Task: estimate the DFT-r2SCAN result for orthorhombic BaAu3In [Cmcm].
Answer: electrons per atom (filled shells, Ba 5p) 6.0, band centre from the Fermi level (filled shells, Ba 5p) -13.79 eV, electrons per atom (filled shells, Au 5d) 9.8, band centre from the Fermi level (filled shells, Au 5d) -4.50 eV, electrons per atom (filled shells, In 5s) 1.6 and band centre from the Fermi level (filled shells, In 5s) -4.96 eV

Task: estimate the DFT-r2SCAN result for HfZr2Ni4Bi2Sb2 [I-42m].
Answer: electrons per atom (filled shells, Bi 6s) 1.6, band centre from the valence band top (filled shells, Bi 6s) -11.26 eV, electrons per atom (filled shells, Bi 6p) 3.7, band centre from the valence band top (filled shells, Bi 6p) -2.87 eV, electrons per atom (filled shells, Sb 5s) 1.5 and band centre from the valence band top (filled shells, Sb 5s) -10.04 eV

Task: estimate the DFT-r2SCAN result for Ti3Mn3Ge2Si [P-62m].
Answer: electrons per atom (filled shells, Ti 3d) 3.0, band centre from the Fermi level (filled shells, Ti 3d) -1.81 eV, electrons per atom (filled shells, Mn 3d) 5.7, band centre from the Fermi level (filled shells, Mn 3d) -2.74 eV, electrons per atom (filled shells, Ge 4s) 1.4 and band centre from the Fermi level (filled shells, Ge 4s) -9.42 eV

Task: estimate the DFT-r2SCAN result for Zr3Ni2PdZn3 [P-62m].
Answer: electrons per atom (filled shells, Zr 4d) 3.3, band centre from the Fermi level (filled shells, Zr 4d) -2.19 eV, electrons per atom (filled shells, Ni 3d) 8.8, band centre from the Fermi level (filled shells, Ni 3d) -2.31 eV, electrons per atom (filled shells, Pd 4d) 9.4 and band centre from the Fermi level (filled shells, Pd 4d) -3.61 eV

Q: What does DFT-r2SCAN give for rhombohedral Mn2Co4GaSi [R-3m]?
A: The electrons per atom (filled shells, Ga 4p) is 2.7, the band centre from the Fermi level (filled shells, Ga 4p) is -3.84 eV, the electrons per atom (filled shells, Si 3p) is 3.2 and the band centre from the Fermi level (filled shells, Si 3p) is -4.56 eV.

Q: What does DFT-r2SCAN give for cubic La3Bi5O12 [I-43m]?
A: The electrons per atom (filled shells, Bi 6p) is 1.5, the band centre from the valence band top (filled shells, Bi 6p) is -2.87 eV, the electrons per atom (filled shells, O 2p) is 4.9 and the band centre from the valence band top (filled shells, O 2p) is -1.80 eV.

Q: What does r2SCAN+rVV10 give for monoclinic La5ScSe6 [C2/m]?
A: The electrons per atom (filled shells, La 5d) is 2.2, the electrons per atom (filled shells, La 4f) is 0.2, the band centre from the Fermi level (filled shells, La 4f) is -2.30 eV, the electrons per atom (filled shells, Sc 3d) is 1.8, the band centre from the Fermi level (filled shells, Sc 3d) is -2.96 eV and the electrons per atom (filled shells, Se 4p) is 4.5.

Q: What does DFT-r2SCAN give for cubic Sc3SnN [Pm-3m]?
A: The electrons per atom (filled shells, N 2p) is 4.2 and the band centre from the Fermi level (filled shells, N 2p) is -4.75 eV.

Q: What does r2SCAN+rVV10 give for monoclinic Ga2TeSeS [Cc]?
A: The electrons per atom (filled shells, Ga 4s) is 1.1, the band centre from the valence band top (filled shells, Ga 4s) is -8.05 eV, the electrons per atom (filled shells, Ga 4p) is 1.7, the electrons per atom (filled shells, Te 5s) is 1.7, the band centre from the valence band top (filled shells, Te 5s) is -10.96 eV and the electrons per atom (filled shells, Te 5p) is 4.3.

Task: estimate the DFT-r2SCAN result for orthorhombic TlTaV2O8 [Pnma].
Answer: electrons per atom (filled shells, Tl 6s) 1.9, band centre from the valence band top (filled shells, Tl 6s) -1.82 eV, electrons per atom (filled shells, Tl 6p) 0.4, band centre from the valence band top (filled shells, Tl 6p) -2.25 eV, electrons per atom (filled shells, Ta 5d) 2.3 and band centre from the valence band top (filled shells, Ta 5d) -3.76 eV

Task: estimate the DFT-r2SCAN result for orthorhombic Ti6VBi [Amm2].
Answer: electrons per atom (filled shells, Bi 6p) 3.8 and band centre from the Fermi level (filled shells, Bi 6p) -4.05 eV

Task: estimate the DFT-r2SCAN result for Y6Mg23Pt [Fm-3m].
Answer: electrons per atom (filled shells, Y 4d) 2.5, band centre from the Fermi level (filled shells, Y 4d) -1.41 eV, electrons per atom (filled shells, Pt 5d) 8.9 and band centre from the Fermi level (filled shells, Pt 5d) -3.99 eV

Task: estimate the DFT-r2SCAN result for tetragonal V2CoPtH [P4/mmm].
Answer: electrons per atom (filled shells, V 3d) 4.0, band centre from the Fermi level (filled shells, V 3d) -2.13 eV, electrons per atom (filled shells, Co 3d) 7.8, band centre from the Fermi level (filled shells, Co 3d) -2.37 eV, electrons per atom (filled shells, Pt 5d) 8.8 and band centre from the Fermi level (filled shells, Pt 5d) -4.41 eV

Q: What does r2SCAN+rVV10 give for triclinic C14H11F2N3S [P-1]?
A: The electrons per atom (filled shells, S 3p) is 3.9, the band centre from the valence band top (filled shells, S 3p) is -2.94 eV, the electrons per atom (filled shells, F 2p) is 5.3 and the band centre from the valence band top (filled shells, F 2p) is -5.94 eV.

Task: estimate the r2SCAN+rVV10 result for triclinic C12H12HgN6O8 [P-1].
Answer: electrons per atom (filled shells, N 2p) 3.2, band centre from the valence band top (filled shells, N 2p) -5.71 eV, electrons per atom (filled shells, H 1s) 0.6 and band centre from the valence band top (filled shells, H 1s) -6.43 eV

Task: estimate the DFT-r2SCAN result for monoclinic Ca2Pt2Ga3Sn [Cm].
Answer: electrons per atom (filled shells, Sn 5s) 1.4, band centre from the Fermi level (filled shells, Sn 5s) -7.65 eV, electrons per atom (filled shells, Sn 5p) 3.0 and band centre from the Fermi level (filled shells, Sn 5p) -3.19 eV

Task: estimate the DFT-r2SCAN result for orthorhombic Ag5AuZn6 [Immm].
Answer: electrons per atom (filled shells, Ag 4d) 9.9, band centre from the Fermi level (filled shells, Ag 4d) -5.43 eV, electrons per atom (filled shells, Au 5d) 9.8, band centre from the Fermi level (filled shells, Au 5d) -5.23 eV, electrons per atom (filled shells, Zn 3d) 10 and band centre from the Fermi level (filled shells, Zn 3d) -7.88 eV

Task: estimate the DFT-r2SCAN result for tetragonal Ir4PtIn5 [P4/mmm].
Answer: electrons per atom (filled shells, In 5p) 2.1 and band centre from the Fermi level (filled shells, In 5p) -4.67 eV

Q: What does DFT-r2SCAN give for monoclinic Ba2BiGa11O20 [Cm]?
A: The electrons per atom (filled shells, Ga 4s) is 0.5, the band centre from the valence band top (filled shells, Ga 4s) is -5.31 eV, the electrons per atom (filled shells, Ga 4p) is 0.8, the band centre from the valence band top (filled shells, Ga 4p) is -3.11 eV, the electrons per atom (filled shells, O 2p) is 5.0 and the band centre from the valence band top (filled shells, O 2p) is -1.97 eV.

Q: What does r2SCAN+U+rVV10 give for triclinic Mn2Sb3O5I3 [P-1]?
A: The electrons per atom (filled shells, Mn 3d) is 5.2, the band centre from the valence band top (filled shells, Mn 3d) is -3.06 eV, the electrons per atom (filled shells, Sb 5s) is 1.6, the band centre from the valence band top (filled shells, Sb 5s) is -7.19 eV, the electrons per atom (filled shells, Sb 5p) is 1.6 and the band centre from the valence band top (filled shells, Sb 5p) is -4.22 eV.

Q: What does DFT-r2SCAN give for Hf3Ni2PtZn3 [P-62m]?
A: The electrons per atom (filled shells, Zn 3d) is 9.9 and the band centre from the Fermi level (filled shells, Zn 3d) is -7.35 eV.

Task: estimate the r2SCAN+rVV10 result for trigonal Gd2AsCl2 [P-3m1].
Answer: electrons per atom (filled shells, Gd 5d) 1.9, band centre from the Fermi level (filled shells, Gd 5d) -3.74 eV, electrons per atom (filled shells, Gd 4f) 7.1, band centre from the Fermi level (filled shells, Gd 4f) -6.19 eV, electrons per atom (filled shells, As 4s) 1.4 and band centre from the Fermi level (filled shells, As 4s) -11.41 eV

Task: estimate the r2SCAN+U result for monoclinic NiFe2(PO4)2 [P21/c].
Answer: electrons per atom (filled shells, O 2p) 5.1 and band centre from the valence band top (filled shells, O 2p) -4.75 eV

Q: What does DFT-r2SCAN give for monoclinic Ti2MoAl2 [C2/m]?
A: The electrons per atom (filled shells, Ti 3d) is 2.9, the band centre from the Fermi level (filled shells, Ti 3d) is -1.67 eV, the electrons per atom (filled shells, Mo 4d) is 5.5, the band centre from the Fermi level (filled shells, Mo 4d) is -2.22 eV, the electrons per atom (filled shells, Al 3p) is 2.4 and the band centre from the Fermi level (filled shells, Al 3p) is -3.47 eV.